First-principles data

binary-encounter-Bethe (BEB) theory on Hartree-Fock orbitals with an ωB97M-V threshold run on gaseous Al(SiCl3)Cl2, name: dichloro(trichlorosilyl)aluminium (remark: not checked against measurements) finished: total electron ionization cross section at 100 eV = 18.8 Å², total electron ionization cross section at 200 eV = 14.5 Å², total electron ionization cross section at 500 eV = 8.26 Å², total electron ionization cross section at 1000 eV = 4.94 Å²
binary-encounter-Bethe (BEB) theory on Hartree-Fock orbitals with an ωB97M-V threshold run on gaseous AlMe2(CF3), name: dimethyl(trifluoromethyl)aluminium (remark: not checked against measurements) finished: total electron ionization cross section at 100 eV = 12.3 Å², total electron ionization cross section at 200 eV = 10.4 Å², total electron ionization cross section at 500 eV = 6.43 Å², total electron ionization cross section at 1000 eV = 3.99 Å²
binary-encounter-Bethe (BEB) theory on Hartree-Fock orbitals with an ωB97M-V threshold run on gaseous CoOF, name: fluorooxocobalt (remark: not checked against measurements; its ionization threshold is unsure; Hartree-Fock's electronic state may differ from DFT's) finished: total electron ionization cross section at 100 eV = 4.99 Å², total electron ionization cross section at 200 eV = 4.74 Å², total electron ionization cross section at 500 eV = 3.28 Å², total electron ionization cross section at 1000 eV = 2.14 Å²
binary-encounter-Bethe (BEB) theory on Hartree-Fock orbitals with an ωB97M-V threshold run on gaseous Si(O)H2, name: dihydridooxosilicon (remark: not checked against measurements) finished: total electron ionization cross section at 100 eV = 5.11 Å², total electron ionization cross section at 200 eV = 4.10 Å², total electron ionization cross section at 500 eV = 2.42 Å², total electron ionization cross section at 1000 eV = 1.47 Å²
binary-encounter-Bethe (BEB) theory on Hartree-Fock orbitals with an ωB97M-V threshold run on gaseous MoO2MeCl, name: chloro(methyl)dioxomolybdenum (remark: not checked against measurements; Hartree-Fock's electronic state may differ from DFT's) finished: total electron ionization cross section at 100 eV = 11.5 Å², total electron ionization cross section at 200 eV = 9.61 Å², total electron ionization cross section at 500 eV = 5.87 Å², total electron ionization cross section at 1000 eV = 3.61 Å²
binary-encounter-Bethe (BEB) theory on Hartree-Fock orbitals with an ωB97M-V threshold run on gaseous c-C5F8, name: octafluorocyclopentene (remark: not checked against measurements) finished: total electron ionization cross section at 100 eV = 13.4 Å², total electron ionization cross section at 200 eV = 12.6 Å², total electron ionization cross section at 500 eV = 8.53 Å², total electron ionization cross section at 1000 eV = 5.49 Å²
binary-encounter-Bethe (BEB) theory on Hartree-Fock orbitals with an ωB97M-V threshold run on gaseous HfF4(C2H4), name: (ethylene)tetrafluorohafnium (remark: not checked against measurements; Hartree-Fock's electronic state may differ from DFT's) finished: total electron ionization cross section at 100 eV = 11.2 Å², total electron ionization cross section at 200 eV = 10.0 Å², total electron ionization cross section at 500 eV = 6.48 Å², total electron ionization cross section at 1000 eV = 4.09 Å²
binary-encounter-Bethe (BEB) theory on Hartree-Fock orbitals with an ωB97M-V threshold run on gaseous c-C4HF7, name: heptafluorocyclobutane (remark: not checked against measurements; its ionization threshold is unsure) finished: total electron ionization cross section at 100 eV = 11.8 Å², total electron ionization cross section at 200 eV = 11.1 Å², total electron ionization cross section at 500 eV = 7.51 Å², total electron ionization cross section at 1000 eV = 4.82 Å²
binary-encounter-Bethe (BEB) theory on Hartree-Fock orbitals with an ωB97M-V threshold run on gaseous InH2(OH), name: dihydrido(hydroxo)indium (remark: not checked against measurements) finished: total electron ionization cross section at 100 eV = 6.47 Å², total electron ionization cross section at 200 eV = 5.48 Å², total electron ionization cross section at 500 eV = 3.45 Å², total electron ionization cross section at 1000 eV = 2.16 Å²
binary-encounter-Bethe (BEB) theory on Hartree-Fock orbitals with an ωB97M-V threshold run on gaseous GeF(OH), name: fluoro(hydroxo)germanium (remark: not checked against measurements) finished: total electron ionization cross section at 100 eV = 5.49 Å², total electron ionization cross section at 200 eV = 4.66 Å², total electron ionization cross section at 500 eV = 2.90 Å², total electron ionization cross section at 1000 eV = 1.80 Å²
binary-encounter-Bethe (BEB) theory on Hartree-Fock orbitals with an ωB97M-V threshold run on gaseous HfF4(PH3), name: tetrafluoro(phosphine)hafnium (remark: not checked against measurements; Hartree-Fock's electronic state may differ from DFT's) finished: total electron ionization cross section at 100 eV = 10.7 Å², total electron ionization cross section at 200 eV = 9.46 Å², total electron ionization cross section at 500 eV = 6.08 Å², total electron ionization cross section at 1000 eV = 3.83 Å²
binary-encounter-Bethe (BEB) theory on Hartree-Fock orbitals with an ωB97M-V threshold run on gaseous Si(GeH3)F3, name: trifluoro(germyl)silane (remark: not checked against measurements) finished: total electron ionization cross section at 100 eV = 8.72 Å², total electron ionization cross section at 200 eV = 7.39 Å², total electron ionization cross section at 500 eV = 4.61 Å², total electron ionization cross section at 1000 eV = 2.87 Å²
binary-encounter-Bethe (BEB) theory on Hartree-Fock orbitals with an ωB97M-V threshold run on gaseous hfac, name: the neutral radical of the hexafluoroacetylacetonato ligand (remark: not checked against measurements) finished: total electron ionization cross section at 100 eV = 14.5 Å², total electron ionization cross section at 200 eV = 13.4 Å², total electron ionization cross section at 500 eV = 8.91 Å², total electron ionization cross section at 1000 eV = 5.69 Å²
binary-encounter-Bethe (BEB) theory on Hartree-Fock orbitals with an ωB97M-V threshold run on gaseous [GaH3]2, name: gallium trihydride dimer (remark: not checked against measurements) finished: total electron ionization cross section at 100 eV = 7.83 Å², total electron ionization cross section at 200 eV = 6.35 Å², total electron ionization cross section at 500 eV = 4.03 Å², total electron ionization cross section at 1000 eV = 2.60 Å²
binary-encounter-Bethe (BEB) theory on Hartree-Fock orbitals with an ωB97M-V threshold run on gaseous MnOF2, name: difluorooxomanganese (remark: not checked against measurements; its ionization threshold is unsure; Hartree-Fock's electronic state may differ from DFT's) finished: total electron ionization cross section at 100 eV = 5.61 Å², total electron ionization cross section at 200 eV = 5.36 Å², total electron ionization cross section at 500 eV = 3.68 Å², total electron ionization cross section at 1000 eV = 2.39 Å²
binary-encounter-Bethe (BEB) theory on Hartree-Fock orbitals with an ωB97M-V threshold run on gaseous ScCl3, name: scandium trichloride (remark: not checked against measurements; Hartree-Fock's electronic state may differ from DFT's) finished: total electron ionization cross section at 100 eV = 11.7 Å², total electron ionization cross section at 200 eV = 9.15 Å², total electron ionization cross section at 500 eV = 5.30 Å², total electron ionization cross section at 1000 eV = 3.20 Å²
binary-encounter-Bethe (BEB) theory on Hartree-Fock orbitals with an ωB97M-V threshold run on gaseous ZnClI, name: chloroiodozinc (remark: not checked against measurements) finished: total electron ionization cross section at 100 eV = 10.1 Å², total electron ionization cross section at 200 eV = 7.89 Å², total electron ionization cross section at 500 eV = 4.73 Å², total electron ionization cross section at 1000 eV = 2.93 Å²
binary-encounter-Bethe (BEB) theory on Hartree-Fock orbitals with an ωB97M-V threshold run on gaseous BH2(NCO), name: (isocyanato)borane (remark: not checked against measurements) finished: total electron ionization cross section at 100 eV = 6.38 Å², total electron ionization cross section at 200 eV = 5.32 Å², total electron ionization cross section at 500 eV = 3.24 Å², total electron ionization cross section at 1000 eV = 2.00 Å²
binary-encounter-Bethe (BEB) theory on Hartree-Fock orbitals with an ωB97M-V threshold run on gaseous nPrCOOH, name: butyric acid (remark: not checked against measurements) finished: total electron ionization cross section at 100 eV = 12.1 Å², total electron ionization cross section at 200 eV = 10.0 Å², total electron ionization cross section at 500 eV = 6.08 Å², total electron ionization cross section at 1000 eV = 3.73 Å²
binary-encounter-Bethe (BEB) theory on Hartree-Fock orbitals with an ωB97M-V threshold run on gaseous triazole, name: 1,2,4-triazole (remark: not checked against measurements) finished: total electron ionization cross section at 100 eV = 8.73 Å², total electron ionization cross section at 200 eV = 7.23 Å², total electron ionization cross section at 500 eV = 4.38 Å², total electron ionization cross section at 1000 eV = 2.69 Å²
binary-encounter-Bethe (BEB) theory on Hartree-Fock orbitals with an ωB97M-V threshold run on gaseous CHFClBr, name: bromochlorofluoromethane (remark: not checked against measurements) finished: total electron ionization cross section at 100 eV = 9.24 Å², total electron ionization cross section at 200 eV = 7.43 Å², total electron ionization cross section at 500 eV = 4.41 Å², total electron ionization cross section at 1000 eV = 2.69 Å²
binary-encounter-Bethe (BEB) theory on Hartree-Fock orbitals with an ωB97M-V threshold run on gaseous BF3(thf), name: trifluoro(tetrahydrofuran)boron (remark: not checked against measurements) finished: total electron ionization cross section at 100 eV = 14.3 Å², total electron ionization cross section at 200 eV = 12.4 Å², total electron ionization cross section at 500 eV = 7.84 Å², total electron ionization cross section at 1000 eV = 4.90 Å²
binary-encounter-Bethe (BEB) theory on Hartree-Fock orbitals with an ωB97M-V threshold run on gaseous ZnEt(NCO), name: ethyl(isocyanato)zinc (remark: not checked against measurements) finished: total electron ionization cross section at 100 eV = 11.9 Å², total electron ionization cross section at 200 eV = 10.1 Å², total electron ionization cross section at 500 eV = 6.37 Å², total electron ionization cross section at 1000 eV = 4.02 Å²
binary-encounter-Bethe (BEB) theory on Hartree-Fock orbitals with an ωB97M-V threshold run on gaseous NbCl4(NHMe), name: tetrachloro(methylamido)niobium (remark: not checked against measurements; Hartree-Fock's electronic state may differ from DFT's) finished: total electron ionization cross section at 100 eV = 19.9 Å², total electron ionization cross section at 200 eV = 15.7 Å², total electron ionization cross section at 500 eV = 9.17 Å², total electron ionization cross section at 1000 eV = 5.54 Å²
binary-encounter-Bethe (BEB) theory on Hartree-Fock orbitals with an ωB97M-V threshold run on gaseous SiMe3Cl, name: chlorotrimethylsilane (remark: not checked against measurements) finished: total electron ionization cross section at 100 eV = 14.4 Å², total electron ionization cross section at 200 eV = 11.2 Å², total electron ionization cross section at 500 eV = 6.43 Å², total electron ionization cross section at 1000 eV = 3.86 Å²
binary-encounter-Bethe (BEB) theory on Hartree-Fock orbitals with an ωB97M-V threshold run on gaseous Si(allyl)F3, name: (allyl)trifluorosilane (remark: not checked against measurements) finished: total electron ionization cross section at 100 eV = 11.4 Å², total electron ionization cross section at 200 eV = 9.74 Å², total electron ionization cross section at 500 eV = 6.10 Å², total electron ionization cross section at 1000 eV = 3.80 Å²
binary-encounter-Bethe (BEB) theory on Hartree-Fock orbitals with an ωB97M-V threshold run on gaseous POCl, name: chlorooxophosphorus (remark: not checked against measurements) finished: total electron ionization cross section at 100 eV = 6.88 Å², total electron ionization cross section at 200 eV = 5.53 Å², total electron ionization cross section at 500 eV = 3.27 Å², total electron ionization cross section at 1000 eV = 1.98 Å²
binary-encounter-Bethe (BEB) theory on Hartree-Fock orbitals with an ωB97M-V threshold run on gaseous Nb(vinyl)Cl4, name: tetrachloro(vinyl)niobium (remark: not checked against measurements; Hartree-Fock's electronic state may differ from DFT's) finished: total electron ionization cross section at 100 eV = 19.5 Å², total electron ionization cross section at 200 eV = 15.4 Å², total electron ionization cross section at 500 eV = 8.93 Å², total electron ionization cross section at 1000 eV = 5.39 Å²
binary-encounter-Bethe (BEB) theory on Hartree-Fock orbitals with an ωB97M-V threshold run on gaseous CoClBr, name: bromochlorocobalt (remark: not checked against measurements; Hartree-Fock's electronic state may differ from DFT's) finished: total electron ionization cross section at 100 eV = 9.39 Å², total electron ionization cross section at 200 eV = 7.48 Å², total electron ionization cross section at 500 eV = 4.50 Å², total electron ionization cross section at 1000 eV = 2.78 Å²
binary-encounter-Bethe (BEB) theory on Hartree-Fock orbitals with an ωB97M-V threshold run on gaseous NiCl2(NH3), name: amminedichloronickel (remark: not checked against measurements; Hartree-Fock's electronic state may differ from DFT's) finished: total electron ionization cross section at 100 eV = 11.6 Å², total electron ionization cross section at 200 eV = 9.46 Å², total electron ionization cross section at 500 eV = 5.81 Å², total electron ionization cross section at 1000 eV = 3.61 Å²
binary-encounter-Bethe (BEB) theory on Hartree-Fock orbitals with an ωB97M-V threshold run on gaseous (CH2SiCl2)2, name: 1,1,3,3-tetrachloro-1,3-disilacyclobutane (remark: not checked against measurements) finished: total electron ionization cross section at 100 eV = 20.9 Å², total electron ionization cross section at 200 eV = 16.2 Å², total electron ionization cross section at 500 eV = 9.30 Å², total electron ionization cross section at 1000 eV = 5.58 Å²
binary-encounter-Bethe (BEB) theory on Hartree-Fock orbitals with an ωB97M-V threshold run on gaseous HfCl3(OSiH3), name: trichloro(siloxo)hafnium (remark: not checked against measurements; Hartree-Fock's electronic state may differ from DFT's) finished: total electron ionization cross section at 100 eV = 16.7 Å², total electron ionization cross section at 200 eV = 13.2 Å², total electron ionization cross section at 500 eV = 7.70 Å², total electron ionization cross section at 1000 eV = 4.65 Å²